Computed values

1. CdZnTe2 (Cm), Al on Zn's site, site 2a at 0.75 0 0.42: HSE06 trap level Et − Ev (+1/0) 1.82 eV, trap depth Ec − Et (+1/0) 0.02 eV